First-principles data

1. gaseous AlMe2(nPr)⁻, doublet, anion of: dimethyl(propyl)aluminium: ωB97X-D3(BJ) (remark: the ion is at best metastable) net atomic charge of aluminum in the Hirshfeld scheme 0.08 e, Hirshfeld charge q(CH3) of each methyl ligand -0.35 e, Hirshfeld charge on the propyl ligand -0.38 e, Hirshfeld ρ<sub>s</sub>(Al) 0.74, Hirshfeld spin population on each methyl ligand 0.08, Hirshfeld spin population on the propyl ligand 0.10
2. zinc and molybdenum co-doped zinc blende GaN, 12.5 at.% Zn and 4.17 at.% Mo on the cation sublattice, relaxed lattice parameters and positions (zero stress), one Ga<sub>40</sub>Zn<sub>6</sub>Mo<sub>2</sub>N<sub>48</sub> SQS, no configurational averaging: r2SCAN+rVV10 average volume per cation 23.03 Å³
3. cubic rhodium (Rh) in Fm-3m, cubic, cleavage through a sheet of Si on Rh sites in the (111) plane, Si areal density 4.0 nm⁻², i.e. 1 per 4 in-plane primitive cells, uncharged cell, interlayer spacing 2.19 Å at the cut: r²SCAN normal traction T<sub>n</sub> at rigid opening δ = 0.25 Å 28.5 GPa, normal traction T<sub>n</sub> at rigid opening δ = 0.45 Å 33.2 GPa, normal traction T<sub>n</sub> at rigid opening δ = 0.65 Å 31.0 GPa, normal traction T<sub>n</sub> at rigid opening δ = 0.9 Å 25.2 GPa, normal traction T<sub>n</sub> at rigid opening δ = 1.4 Å 14.0 GPa, normal traction T<sub>n</sub> at rigid opening δ = 2.2 Å 4.54 GPa
4. Cu(110) + 11.2 O/nm² (adsorbed on the bare surface), reaction 1/2 O2(g) → O(surface), 0.72 nm^2 surface supercell: r2SCAN+rVV10 (remark: this method missed its lab check; a rebuilt layer, which a real surface needn't reach; r2SCAN+rVV10's magnetism here may be an artefact) integral reaction energy at this coverage, averaged from zero coverage -1.87 eV, average ΔE of reaction over the coverage range from 8.4 per nm² to the present coverage -1.21 eV
5. low-density non-crystalline InGaZnO<sub>4</sub> (mass density 5.24 g/cm³), O atom (bonded to 1 In and 2 Ga; 2.73 Å from the defect) at interstitial H (charge -1; as a hydroxyl; nearest metals Zn at 2.4 Å, In at 2.6 Å, In at 3.0 Å, Ga at 3.2 Å and Ga at 3.2 Å): HSE06 on r2SCAN geometries (remark: such values missed their lab check; a learned potential made the glass; metals trap two of the electrons, and in HSE06 such forms are almost never as stable as charge +1; includes a lasting rearrangement of the glass) ¹⁷O quadrupole coupling constant (C_Q) 3.90 MHz
6. 4H-SiC in P63mc, interstitial Ta, 4H polytype, charge 0, spin 1/2, about C3v symmetry, nucleus: Si with 4 C at 1.86 to 2.00 Å and 1 Ta at 2.47 Å, 2.47 Å from the atom with the most spin, mean of 3 alike: HSE (remark: the isotropic part lacks core polarization) isotropic HFCC of ²⁹Si 6.86 MHz, ²⁹Si dipolar hyperfine coupling T (A∥ = a<sub>iso</sub> + 2T) -1.49 MHz
7. isolated Ge⁰–Sr⁰ atom pair, lowest state found, impact parameter b = 0, vs. E<sub>cm</sub>: scalar-relativistic MP2 (remark: not checked against measurements) distance of closest approach r<sub>0</sub> at E = 1 eV 2.260 Å, distance of closest approach r<sub>0</sub> at E = 3 eV 2.022 Å, distance of closest approach r<sub>0</sub> at E = 10 eV 1.693 Å, distance of closest approach r<sub>0</sub> at E = 30 eV 1.404 Å, distance of closest approach r<sub>0</sub> at E = 100 eV 1.098 Å, distance of closest approach r<sub>0</sub> at E = 300 eV 0.838 Å
8. gas-phase dissociative electron attachment e⁻ + TaCl5(NHMe2) → TaCl5⁻ + HNMe2: r2SCAN-D4//ωB97X-D3(BJ) (remark: not checked against measurements) thermodynamic threshold (T = 0 K) -1.08 eV
9. CHOH on the (211) surface of iridium: r2SCAN+rVV10//rev-vdW-DF2 (remark: the same calculation in rev-vdW-DF2 missed its lab check) formation energy relative to CH<sub>4</sub>(g), H<sub>2</sub>O(g) and H<sub>2</sub>(g) 0.47 eV
10. decomposition of adsorbed Al(CH<sub>3</sub>CH(CH<sub>2</sub>)CH<sub>3</sub>)2F to adsorbed Al(CH<sub>3</sub>CH(CH<sub>2</sub>)CH<sub>3</sub>)2 and adsorbed F on RhAl(110) terminated by both Al and Rh: harmonic transition-state theory on rev-vdW-DF2 (remark: this method missed its lab check on barriers) base-10 logarithm of the forward reaction rate constant in s⁻¹ at 200 °C 4.3, base-10 logarithm of the forward reaction rate constant in s⁻¹ at 300 °C 5.9, base-10 logarithm of the forward reaction rate constant in s⁻¹ at 400 °C 7.1, 300 °C reverse rate constant per site at unit coverages, log10(k/s⁻¹) 9.8, log10 of the reaction probability per incident gas molecule at 300 °C 0.0
11. initially clean α-MoO<sub>3</sub>(010) surface after adsorption of 3.1 HF molecules per nm², 1.29 nm^2 surface supercell: r2SCAN+rVV10 (remark: the slab may be too thin) surface-modification-induced change in vacuum level relative to the electrostatic potential at the slab center 0.04 eV
12. Al in Fm-3m, free-standing 1.79 nm thick (100) film, 9 atomic layers, 300 K, current along [001]: r²SCAN (remark: not checked against measurements) ballistic electrical conductance per unit width with a rigid -0.2 eV shift of the Fermi level 30.9 G₀/nm, ballistic electrical conductance per unit width with a rigid -0.1 eV shift of the Fermi level 30.9 G₀/nm, ballistic electrical conductance per unit width with a rigid +0.1 eV shift of the Fermi level 33.1 G₀/nm, ballistic electrical conductance per unit width with a rigid +0.2 eV shift of the Fermi level 33.9 G₀/nm